DFT results

isolated W adatom at the A step of stepped Ag(111) (square microfacet); r²SCAN+rVV10 (remark: this method missed its lab check on metal adatoms; one such structure, met by chance); free-atom-referenced adsorption energy once the atom has entered or restructured the surface: -3.819 eV
amorphous In-Ga-Zn oxide (In:Ga:Zn = 2:3:1), defect-free; r²SCAN with semicore states (remark: such values missed their lab check; a learned potential made the glass); mean size of the quadrupole coupling C_Q of ⁶⁷Zn, highest of 8 quenched samples: 23.8 MHz; 1σ variation of the mean ⁶⁷Zn C_Q magnitude across 8 quenched samples: 1.2 MHz; gallium-71 mean absolute C_Q (average of 8 quenched samples): 17.4 MHz; mean size of the quadrupole coupling C_Q of ⁷¹Ga, lowest of 8 quenched samples: 14.8 MHz; mean size of the quadrupole coupling C_Q of ⁷¹Ga, highest of 8 quenched samples: 19.3 MHz; sample-to-sample 1σ of the mean ⁷¹Ga quadrupolar coupling strength C_Q, 8 quenched samples: 1.5 MHz
individual Ag atom on the (110) surface of Ir; transition-state theory on PBEsol (remark: the same calculation in r2SCAN+rVV10 missed its lab check on barriers); adatom hop rate per path along the second-easiest diffusion direction at 25 °C: 2.9e-05 s⁻¹; adatom hop rate per path along the second-easiest diffusion direction at 100 °C: 0.076 s⁻¹; adatom hop rate per path along the second-easiest diffusion direction at 250 °C: 600 s⁻¹; adatom hop rate per path along the second-easiest diffusion direction at 400 °C: 88000 s⁻¹
gaseous Re(C13H19)(CO)2 (C13H19 has SMILES C=CCCc1c(C)c(C)c(C)[c-]1C), from the crystal with space group P21/c, 4 formula units per primitive cell; rev-vdW-DF2; magnitude of the molecular dipole: 5.72 D; ⟨Re–C⟩: 2.198 Å
amorphous In-Zn oxide (In:Zn = 1:1), Zn atom (bonded to 4 O; 3.68 Å from the defect) at an O vacancy (charge 0; the missing O was bonded to 1 In and 2 Zn; nearest metals Zn at 1.4 Å, Zn at 1.7 Å, In at 1.9 Å, Zn at 3.4 Å and Zn at 3.5 Å); DFT (r2SCAN) (remark: such values missed their lab check; a learned potential made the glass; the sign means little, as η is near 1); ⁶⁷Zn quadrupole coupling constant (C_Q): 21.3 MHz; asymmetry parameter of the nuclear quadrupole interaction: 0.95
amorphous In-Ga oxide (In:Ga = 2:1), Ga atom (neighbours O at 1.80, 1.84, 1.87 and 1.94 Å; nearest metal Ga at 2.80 Å; 3.7 Å from the defect) at interstitial H (charge +1; as a hydroxyl; nearest metals Ga at 2.5 Å, In at 2.7 Å, In at 2.8 Å, Ga at 3.1 Å and In at 3.1 Å); HSE06 ΔSCF on r²SCAN geometries (remark: not checked against measurements; a learned potential made the glass; includes a lasting rearrangement of the glass; without the cell's charged background, about 0.2 eV higher per unit of positive charge); E_B(Ga 2p) − ⟨E_B(Ga 2p, defect-free film)⟩: 0.05 eV
t-phase Hf0.5Zr0.5O2 (space group P42/nmc) with 3.12 cation% Sc and 3.12 cation% P, stress-free, one quasi-random Hf15Zr15ScPO64 cell; r²SCAN+rVV10 (remark: this method missed its lab check); total energy relative to the ferroelectric orthorhombic phase (Pca21): -19.1 meV per formula unit
reactant adduct in the vapor-phase protolysis step In(CH3O)F2 + CH3OH → In(CH3O)2F + HF, singlet; ωB97X-D3(BJ); d(H–F) for the bond formed by the reaction: 2.35 Å; H–F Mayer BO (bond made in the reaction): 0.03
Si-doped BAs (F-43m, 3.12% of B sites substituted, 1.1×10²¹ cm⁻³), periodic array of neutral dopants, at the undoped r2SCAN lattice, no spin-orbit coupling; TASK on r²SCAN geometries (remark: the same calculation in HSE06 missed its lab check); calculated electron-induced band gap change in the pristine host (jellium model, equal carrier density): -0.020 eV; m*_e,opt of the undoped host at matched carrier density with jellium compensation: 0.347 m_e; unscreened plasma frequency of the undoped host with the same number of electrons in a jellium background: 2.13 eV
hydroxylated monoclinic HfO2(-111), with 2.3 terminal OH and 2.3 bridging OH per nm², reaction O-H* + GaMe3 → O-GaMe2* + CH4 (first ligand exchange), 1.31 nm² cell; transition-state theory on HSE06-D3(BJ)//r²SCAN+rVV10 (remark: r2SCAN+rVV10 missed its lab check on barriers; other bonds change too); log10(k_f/s⁻¹) at 100 °C starting from the adsorbed pre-reaction complex: 5.1; log10(k_f/s⁻¹) at 200 °C starting from the adsorbed pre-reaction complex: 6.9; log10(k_f/s⁻¹) at 300 °C starting from the adsorbed pre-reaction complex: 8.2; log10(k_f/s⁻¹) at 400 °C starting from the adsorbed pre-reaction complex: 9.0
Mo-for-Si substitution at the (211) twin boundary in C11b WSi2, one solute atom per 0.85 nm²; DFT (r2SCAN) (remark: not checked against measurements); Rice-Wang strengthening energy per solute atom (positive = strengthening, negative = embrittling), solute left at its as-cleaved site: 0.59 eV; Δ(2γ_int), solute left at its as-cleaved site: 0.11 J m-2; free surface segregation energy E_seg (bulk WSi2 substitutional reference, solute not moved from its as-cleaved site, exothermic negative): -2.67 eV
wurtzite-type GaN with lithium substituted on 8.33% and titanium on 16.7% of the cation sites, stress-free, one quasi-random Ga36Ti8Li4N48 cell, single domain; DFT (LDA) (remark: the same calculation in r2SCAN+rVV10 missed its lab check); d33 piezoelectric coefficient: 5.5 pm/V; d31 piezoelectric coefficient: -2.3 pm/V; d15 piezoelectric coefficient: -2.9 pm/V; d33,f piezo coefficient of a clamped thin film (c-axis direction): 3.85 pm/V
HfAl2O5 (amorphous), one H2 molecule, at one cell's bottleneck, in a ring of 3 Al, 2 Hf and 5 O atoms, centred 1.85 Å from the nearest atom of the undisturbed glass, closest contact H to O 1.79 Å; rev-vdW-DF2 on r²SCAN+rVV10 geometries (remark: not checked against measurements; a learned potential made the glass; for the intact gas, which may also react with the glass); permeation activation energy E_P (maximum along the most favorable pathway through the glass, measured from the free gas): 1.51 eV; percolation barrier for diffusion through the glass, measured from the deepest site: 1.30 eV
aqueous cleavage of the Si-O bond of SiH(CH3)2-OSiH3 (a cluster model of a silylated oxide or low-k film) by water, 3 further explicit waters, in pure water, direct path with no adduct; ωB97M-V/C-PCM//B3LYP-D4 (remark: this method missed its lab check; the change with temperature is unreliable); common logarithm of the transition-state theory (TST) rate per bond per second in pure water at 80 °C: -7.6; common logarithm of the transition-state theory (TST) rate per bond per second in pure water at 160 °C: -5.5
Zn/Zr co-doped zinc-blende Al0.75Sc0.25N (4.17% Zn and 4.17% Zr, as fractions of cation sites), stress-free, one quasi-random Al32Sc12Zr2Zn2N48 cell; HSE06 on r²SCAN+rVV10 geometries (remark: not checked against measurements); valence band offset relative to the wurtzite phase (anion-aligned): 0.14 eV; lowest unoccupied level relative to that of the wurtzite phase, aligned at the anions: -0.39 eV
Si–Si bond-breaking reaction in H2O solution between the NH2O⁻ anion and a corner SiH-Si unit of the H-saturated Si10 cage representing a silicon (111) facet, 3 further explicit waters, etchant at 1 mol/L, associative path; LC-ωPBE-D3(BJ)/SMD//B3LYP-D4 (remark: this method missed its lab check); free energy of the pre-reaction complex with respect to the isolated reactants at 25 °C: 22.7 kJ/mol; relative Gibbs energy of TS1 (Si-O formation, 25 °C, separated reactants taken as zero): 37.0 kJ/mol; Gibbs free energy of the first intermediate (adduct) relative to the separated reactants at 25 °C: 20.9 kJ/mol; G_rel of intermediate 2 after bond scission and attachment of a new group to the center (25 °C, reference: separated reactants): 68.5 kJ/mol; ΔG(TS3, H transfer) vs. separated reactants at 25 °C: 89.1 kJ/mol; ΔG(separated reactants → product complex) at 25 °C: -11.2 kJ/mol